Calculated properties

Crystal  Space group  System  Theory  Remark  Result
hydroxylated w-ZnO(0001) with a bridging OH coverage of 5.6 nm⁻²  -  I atom (bonded to Zn of the surface; accepting an H bond from O; one of 2 alike) of reacted SiH2I2 (split into SiH2 (on O) and 2 × I (on Zn)), coverage 0.92 per nm²  r2SCAN on r2SCAN+rVV10 geometries  the slab has an unscreened polarization field; other products may be lower  initial-state Bader charge of I (no core hole) -0.57 e; Bader charge on I in the core-hole state, including the charge of the hole 0.10 e; ΔN_Bader of the adsorbate (core-hole state minus ground state, overestimates charge transfer) 0.29
bare Cu(100)  -  I atom (bonded to 4 Cu of the surface; one of 2 alike) of reacted SiH2I2 (split into SiH2 (on Cu) and 2 × I (on Cu)), coverage 0.99 per nm²  r2SCAN on r2SCAN+rVV10 geometries  other products may be lower  initial-state Bader charge of I (no core hole) -0.32 e; Bader charge on I in the core-hole state, including the charge of the hole 0.03 e; ΔN_Bader of the adsorbate (core-hole state minus ground state, overestimates charge transfer) 0.73
orthorhombic RhSi  Pnma, No. 62  I interstitial defect (I_i), most stable site, I takes a site of Si and pushes that atom out, I next to 6 Rh and 4 Si, host Si displaced off the lattice sites  r²SCAN  -  QTAIM atomic charge q(I) 0.18 e; volume of the I atom's Bader basin 19.2 Å^3
pristine NiSi(010) in the Pnma setting with b as the smallest lattice parameter  -  I atom (bonded to Si of the surface) of reacted TiI4 (split into I2Ti (on Ni and Si), I (on Si) and I (on Ni)), coverage 0.89 per nm²  r2SCAN on r2SCAN+rVV10 geometries  the thin slab distorts; the surface is metastable, as it has a lower form; other products may be lower  initial-state Bader charge of I (no core hole) -0.42 e; Bader charge on I in the core-hole state, including the charge of the hole 0.01 e; ΔN_Bader of the adsorbate (core-hole state minus ground state, overestimates charge transfer) 0.68